First-principles data

MnFe3Ag2Al6 [I4mm, no. 107] by PBEsol → energy relative to the composition-weighted average of Fe2AgAl3 and Mn2AgAl3 in their P4/mmm forms 1.788 meV/atom, ν_VRH 0.279, polycrystalline longitudinal sound velocity 6.229 km s⁻¹, polycrystalline transverse sound velocity 3.448 km s⁻¹, Debye temperature derived from elastic moduli 484.9 K